Simulation summary

Compound, Case, Method, Remark, Result
CH3C(C)C(CH)CH3(a) → CH3C(C)C(C)CH3(a) + H(a) on the Ru(0001) facet, -, r²SCAN+rVV10//rev-vdW-DF2, not checked against measurements, reaction energy for separately adsorbed reactants and products -0.29 eV
α-cristobalite SiO2(101) with 4.9 single silanols per nm², "reaction O-GaMe2* + O3 → O-GaMe(CH2-OOOH)* (oxidant's insertion; following O-H* + GaMe3 → O-GaMe2* + CH4; the grafted Ga is bonded to one O and one OH of the surface), 1.63 nm² cell", rev-vdW-DF2//r²SCAN+rVV10, not checked against measurements, "energy change on going from the separated reactants to the product -1.97 eV; reaction energy relative to the separated reactants, product at the best site found -2.04 eV"
Mo(111): cyclo[C(CH2CH3)CH2CH2CHCHCH]* → cyclo[C(CH2CH3)CH2CHCHCHCH]* + H*, -, rev-vdW-DF2, not checked against measurements, reaction energy for separately adsorbed reactants and products -0.21 eV
amorphous Si3N4 (4.3 NH2 and 4.3 NH per nm²) with MoCl5 chemisorbed at a surface N-H site as N-MoCl4* after loss of HCl, "reaction MoCl4* + H2 → MoHCl3* + HCl, cell footprint 1.16 nm²", HSE06-D3(BJ)//r²SCAN+rVV10, not checked against measurements; its edge-sharing tetrahedra may be unusually reactive; one patch of a glass that a learned potential made; the adsorbed by-product has given its proton to another atom; the precursor's own reaction is doubtful; the slab has a lower form, reaction energy from the separated reactants to the adsorbed products 0.38 eV; desorption energy of the gaseous by-product 0.42 eV
the reaction Ir(CH2CCH2)* → Ir* + CH2CCH2* on Ir(111), -, rev-vdW-DF2, this method puts whole depositions too far uphill, reaction energy for separately adsorbed reactants and products 0.14 eV
dimer-reconstructed Si(100)-(2×1) surface with each dimer atom capped by one H, "etch step (*Ge)(*Si)(*SiH)SiH + F2(g) → (*Ge)(*Si)SiHF + *SiHF (F2 breaking the Si-Si dimer bond; Ge in place of one of the site's Si neighbours), simulation cell with a 1.18 nm² cross-section parallel to the surface", HSE06-D3(BJ)//r²SCAN+rVV10, not checked against measurements, "energy change from the separated reactants to the product -7.71 eV; reaction energy relative to the separated reactants, at the most favorable site found -7.78 eV"
scission of surface-bound CC(O)CHC(C)O into surface-bound CHC(C)O and CCO on Rh(211), -, RPBE//rev-vdW-DF2, not checked against measurements, reaction energy for separately adsorbed reactants and products -0.28 eV
Al(CH3CH(CH2)CH3)2* + Ta(CH3)3Cl2* → Al(CH3CH(CH2)CH3)2Cl* + Ta(CH3)3Cl* on the Al-terminated Al3Ta(110) surface, -, RPBE//rev-vdW-DF2, "this method puts whole depositions too far uphill; an adsorbed state has a lower form, perhaps behind a barrier; a pose with a barely broken bond is lower", reaction energy for separately adsorbed reactants and products -1.32 eV
amorphous Al2O3 with 7.2 OH per nm², "reaction MoCl5 → MoCl4* + Cl* at a full inhibitor layer of CF3C2H4SH (bound by CF3C2H4SH + OH* → C3H4SF3* + H2O; 2.7 per nm²), less one molecule per cell,, 1.11 nm² cell", optB88-vdW//r²SCAN+rVV10, "not checked against measurements; a product has no bond to the surface, and might desorb; one patch of a glass that a learned potential made; other bonds change too; the slab has a lower form", reaction energy from the separated reactants to the adsorbed products -2.33 eV
bare Cu(111), "reaction MeSH → SMe* + H* (by S-H scission; MeSH = methanethiol), 0.88 nm² cell", optB88-vdW//r²SCAN+rVV10, not checked against measurements, reaction energy from the separated reactants to the adsorbed products -1.13 eV
clean TiN(100) surface, "reaction InCp → C5H4In* + H* (by C-H scission, on the surface's metal atoms; InCp = (cyclopentadienyl)indium), cell footprint 1.16 nm²", RPBE//r²SCAN+rVV10, not checked against measurements; its electronic state is in doubt, reaction energy from the separated reactants to the adsorbed products 1.30 eV
"Si0.5Ge0.5(100)-(2×1), with one H on each dimer atom", "etch step (*Ge)(*GeH)(*Si)SiH + H2O2(g) → (*Ge)(*GeH)SiH(OH) + *Si(OH) (H2O2 breaking the Si-Si back bond), at the Si that starts bonded to H at 1.49, Si at 2.36, Ge at 2.40 and Ge at 2.45 Å, whose 2.36 Å bond breaks, 1.22 nm² cell", r²SCAN+rVV10, not checked against measurements; one random arrangement of the alloy, E_rxn (product minus isolated reactants) -4.29 eV
reaction Zn(dmap)* → Zn* + dmap* on Ni(111), dmap: 1-dimethylamino-2-propoxide, r²SCAN+rVV10//rev-vdW-DF2, this method puts whole depositions too far uphill, reaction energy for separately adsorbed reactants and products -0.03 eV
amorphous HfO2 surface with an OH density of 6.7 nm⁻², "reaction Hf(NEtMe)4 → HfC12H32N4(H)* (in which the surface's O-H bond parts, with what it took from the surface in brackets; Hf(NEtMe)4 = tetrakis(ethylmethylamido)hafnium) at a full inhibitor layer of aniline (bound by aniline + OH* → C6H6N* + H2O; 4.2 per nm²), cell footprint 1.19 nm²", ωB97M-V//r²SCAN+rVV10, "not checked against measurements; a product has no bond to the surface, and might desorb; a surface atom is drawn up, over an unknown barrier; one patch of a glass that a learned potential made", reaction energy from the separated reactants to the adsorbed products 1.00 eV
WOF2(a) → WOF(a) + F(a) on the W(110) facet, -, r²SCAN+rVV10//rev-vdW-DF2, this method puts whole depositions too far uphill, reaction energy for separately adsorbed reactants and products -0.29 eV
the reaction Al(N(CH3)2)F* → Al(N(CH3)2)* + F* on Al-terminated γ-TiAl(110), -, r²SCAN+rVV10//rev-vdW-DF2, this method puts whole depositions too far uphill; the slab's lower magnetic state isn't used, reaction energy for separately adsorbed reactants and products 0.89 eV
bond scission of adsorbed SiH3SiH that gives SiH3* and SiH* on Si-terminated C54-type TiSi2(111), -, rev-vdW-DF2, not checked against measurements, reaction energy for separately adsorbed reactants and products -0.10 eV
reaction iPr-amd* → CH3CH(CH3)NC(CH3)NC(CH3)CH3* + H* on Co/Si-terminated CoSi(100), "iPr-amd: N,N'-diisopropylacetamidinate", RPBE//rev-vdW-DF2, not checked against measurements, reaction energy for separately adsorbed reactants and products 0.63 eV
GeO2 glass, "reaction Ge-O + H2 → Ge-H + H-O of one molecule with one Ge-O bond, lowest value found among bonds of this type", r²SCAN+rVV10, this method missed its lab check on reaction energies; a learned potential made the glass; reducing the cations instead may be far more favourable, "Δ_rE relative to the infinitely separated molecule and glass, negative if exoergic -0.76 eV"
breakdown of CH3N(C)CH2CH2N(C)CH2 already adsorbed on Al/Co-terminated CoAl(110) into CH3N(C)CH2CH2NC* and CH2*, -, r²SCAN+rVV10//rev-vdW-DF2, not checked against measurements; the slab's lower magnetic state isn't used, reaction energy for separately adsorbed reactants and products -0.69 eV
amorphous Ta2O5 with 4.7 OH per nm², "reaction HfCp2Cl2 → Hf(C5H5)2Cl* + Cl* (HfCp2Cl2 = dichlorobis(cyclopentadienyl)hafnium), 1.27 nm² cell", HSE06-D3(BJ)//r²SCAN+rVV10, not checked against measurements; one patch of a glass that a learned potential made; the slab has a lower form, reaction energy from the separated reactants to the adsorbed products -1.56 eV
InGaZnO4 glass, "reaction In-O + H2O → In-OH + H-O of one molecule with one In-O bond, at one 2.27 Å bond picked as typical, with the attacked In bonded to 6 O, and the leaving O to 2 Ga, 1 Zn and 1 In at angles of 95°, 96° and 96° to the bond", r²SCAN on r²SCAN+rVV10 geometries, the same calculation in r2SCAN+rVV10 missed its lab check on reaction energies; a learned potential made the glass; other bonds change too; the search is unsure in glasses with a metal; the attacked bond doesn't fully break, "Δ_rE relative to the infinitely separated molecule and glass, negative if exoergic 0.89 eV"